K2AuP (space group Cmcm), interstitial K, at the chemical potential limit most favorable to the defect; r2SCAN+rVV10 with HSE06 band edges; formation energy at the VBM for charge state +1: 0.83 eV; formation energy at the VBM for charge state 0: 2.28 eV
chalcopyrite AgAlS2, substitutional Sr on the Ag site; r2SCAN with HSE06 band edges; (0/+) donor level above the valence band: 3.10 eV; (0/+) donor level below the conduction band: 0.06 eV
tetragonal β-Bi2O3, O vacancy migration, ion charge: -2, path: the easiest that leads in all three directions; r2SCAN on a learned potential's paths; 3D migration barrier: 0.79 eV
YCuZn (space group C2/m), (010) surface, ending in YCuZn over YCuZn; r²SCAN; E_surf: 1.41 J m⁻²
SrMgSbF (space group P4/nmm), (101) surface, outermost layer Sb, subsurface MgF; r²SCAN; E_surf: 0.66 J m⁻²
Cu2GaAlO4 (space group P-3m1), O monovacancy, crystallographic site 2d, x/a = 1/3, y/b = 2/3, z/c = 0.09; r2SCAN with HSE06 band edges (remark: further charges may be stable); (0/2+) transition level above the valence band: 0.50 eV; (0/2+) transition level below the conduction band: 2.39 eV
Ba2HfSe2S2 (space group I4/mmm), substitutional F on the Se site; HSE06; (0/+) donor level above the valence band: 1.41 eV; (0/+) donor level below the conduction band: 0.00 eV
La3AgSiS7 (space group P6_3), (11-20) surface, outermost layer a half-occupied layer of Ag2Si2S2, subsurface S, from the bulk band edges; r²SCAN; ionization potential: 5.87 eV
Ba3Cu2O5 (space group Immm), (112) surface, outermost layer Cu, subsurface O, from the bulk band edges; r²SCAN; E_vac − E_CBM: 3.49 eV
Y(SO4)(OH) (space group P21/c), (011) surface, ending in O (out of SO) over O (out of YO), half a plane of H, Y (out of YO), 2 O, S (out of SO) and 2 O; r²SCAN; theoretical band gap energy at the crystal face: 5.58 eV
Cs2MnBr4 (space group Pnma), (100) surface, outermost layer Cs, subsurface 2 Br, Br, Mn and Cs, from the bulk band edges; HSE06; E_vac − E_CBM: 1.77 eV
Gd5Ru2 (space group C2/c), (110) surface, outermost layer Gd, subsurface Ru; r²SCAN; E_surf: 1.11 J m⁻²
Sr3Sc2O6 (space group I4/mmm), Sc-on-Sr antisite, on the 2a site, fractional coordinates 0, 0, 0; r2SCAN with HSE06 band edges (remark: further charges may be stable); number of unpaired electrons (q = +1): 0.00; number of unpaired electrons (q = 0): 1
Ga2SiTe (space group I-42d), (001) surface, outermost layer a half-occupied layer of Ga, subsurface SiTe, from the bulk band edges; HSE06; E_vac − E_CBM: 3.45 eV
AlN, substitutional Pt on the Al site; r2SCAN with HSE06 band edges; PL band width W(300 K) for hole capture by the -1 state: 0.53 eV
Fe3Co (space group I4/mmm), (101) surface, ending in Fe over Co, Fe and Co; r²SCAN; work function Φ: 4.33 eV
ordered In0.5Ga0.5N (space group Pmc2_1), substitutional Si on the Ga site, in equilibrium with the host's decomposition products; r2SCAN with HSE06 band edges; formation energy at the VBM for charge state +1: -1.62 eV; formation energy at the VBM for charge state 0: -0.04 eV
UH8C14O6 (space group C2/m); HSE06; theoretical energy band gap of an isolated layer: 3.36 eV
CuSCN (space group P63mc), Si on N's site; r2SCAN with HSE06 band edges; luminescence band width at 300 K for capture of an electron by the defect with charge 0: 0.42 eV
ordered CdSe0.2S0.8 (space group R3m), Se-on-Cd antisite, 3a site at x = 0, y = 0, z = 0.8, growth conditions giving the lowest defect formation energy; r2SCAN+rVV10 with HSE06 band edges (remark: further charges may be stable); energy of defect formation with the Fermi level at the gap centre: 1.82 eV
InGaZnO4 (space group P2/m), complex of the H interstitial and a Zn monovacancy, chemically ordered alloy; HSE06 (remark: shallow levels aren't counted); q_min (most negative stable charge): -1 e
YNi2Si2 (space group I4/mmm), (001) surface, ending in Si over 2 Ni and, on the other side, ending in Y over Si; r²SCAN; averaged surface energy E_surf: 1.89 J m⁻²; directionally averaged mean tensile surface stress f: 0.4 N/m
monoclinic HfO2, complex of substitutional Ba on the Hf site and substitutional Al on the Hf site; PBE0 (remark: the host may rearrange around Al_Hf–Ba_Hf(0); the host may rearrange around Al_Hf–Ba_Hf(-1)); (−/0) acceptor level above the valence band: 1.22 eV
TiP (space group P6_3/mmc), (10-11) surface, outermost layer a half-occupied layer of P, subsurface P and Ti; r²SCAN; isotropic surface stress f (tensile positive): 0.6 N/m
MgSn3Te4 (space group P4/mmm), (110) surface, ending in MgSn3Te4 over MgSn3Te4; r2SCAN+rVV10; isotropic surface stress f (tensile positive): -0.2 N/m
CaTc2O8 (space group P-3m1); r2SCAN+rVV10; distance to the convex hull: 11 meV per atom; cohesion energy: 5.42 eV/atom; ρ_calc: 3.58 g/cm^3
garnet-type Ca3In2Si3O12, substitutional Al on the Si site; r2SCAN with HSE06 band edges (remark: further charges may be stable); (−/0) acceptor level above the valence band: 1.62 eV; (−/0) acceptor level below the conduction band: 4.04 eV
bixbyite Y2O3, Si_i migration, neutral charge state; r²SCAN; ΔE_m for 3D migration: 1.48 eV
β-LaSc3(BO3)4 (space group R32), (11-23) surface, outermost layer O, subsurface 2 O, O and La and, on the other side, outermost layer O, subsurface 2 O and B; r²SCAN; averaged surface energy E_surf: 1.12 J m⁻²; occupied surface-state energy relative to the VBM: 0.62 eV; empty surface state depth below E_C: 0.47 eV; directionally averaged mean tensile surface stress f: 0.5 N/m
TaMo5 (space group C2/m), (001) surface, ending in Mo over Ta; r²SCAN; work function Φ: 3.92 eV
BaCaCr2O8 (space group P-3m1), (10-12) surface, outermost layer O, subsurface CrO3, from the bulk band edges; r²SCAN; ionization potential: 7.62 eV
YTi0.25Fe0.75O3 (space group Pnma), statistically disordered mixed crystal; r2SCAN+U; ΔE_mix: -28.7 meV per atom; Ω (regular solution model): -0.764 eV per shared site; net spin magnetic moment per atom: 0.00 μB per atom; ρ_calc: 5.55 g/cm^3; relative volume deviation from Vegard's law: 0.4 %